Simulation summary

Si(111) with an overlayer of SiO$_{2}$ (model 2), model's 33 Si atoms bonded to four O in the amorphous SiO2 in a stack; PBEsol on HSE06 geometries (remark: atoms' shifts narrowly missed their lab check; one small model of the interface; the frozen core made Si's shifts 12% too large in test molecules; includes this model's interface dipole); mean initial-state Si 2p binding energy shift relative to the average in the Si interior: 1.38 eV; lowest value of the initial-state Si 2p core-level shift (CLS) with the mean line inside the Si taken as zero: 1.07 eV; maximum initial-state Si 2p core-level shift relative to the mean line inside the Si: 1.76 eV
SiO2 on Si0.75Ge0.25(110) strained to Si, model's 30 Si atoms bonded to four O in the amorphous SiO2 in a stack; PBEsol on HSE06 geometries (remark: atoms' shifts narrowly missed their lab check; one small model of the interface; the frozen core made Si's shifts 12% too large in test molecules; includes this model's interface dipole); mean initial-state Si 2p core-level shift (CLS), referenced to the average BE inside the Si$_{0.75}$Ge$_{0.25}$: 1.24 eV; lowest value of the initial-state Si 2p core-level shift (CLS) with the mean line inside the Si$_{0.75}$Ge$_{0.25}$ set to zero: 0.99 eV; maximum silicon 2p binding-energy shift neglecting final-state relaxation, relative to the Si$_{0.75}$Ge$_{0.25}$-interior mean: 1.59 eV
SiO$_{2}$ on the polar planes of SiC (4H polytype, model 4), model's 23 Si atoms bonded to four O in the amorphous SiO2 in a stack; PBEsol on HSE06 geometries (remark: atoms' shifts narrowly missed their lab check; one small model of the interface; the frozen core made Si's shifts 12% too large in test molecules; includes this model's interface dipole); mean initial-state Si 2p binding-energy shift (relative to the mean line inside the 4H-SiC): 1.08 eV; lowest initial-state Si 2p binding-energy shift (relative to the mean line inside the 4H-SiC): 0.77 eV; highest initial-state Si 2p binding-energy shift (relative to the mean line inside the 4H-SiC): 1.53 eV
HfSiO$_{4}$/Si(001) interface, model's 18 Si atoms bonded to four O in the amorphous HfSiO4 in a stack; PBEsol on HSE06 geometries (remark: atoms' shifts narrowly missed their lab check; one small model of the interface; the frozen core made Si's shifts 12% too large in test molecules; includes this model's interface dipole); mean initial-state Si 2p binding energy shift relative to the average in the Si interior: 1.15 eV; lowest value of the initial-state Si 2p core-level shift (CLS) with the mean line inside the Si taken as zero: 0.81 eV; maximum initial-state Si 2p core-level shift relative to the mean line inside the Si: 1.92 eV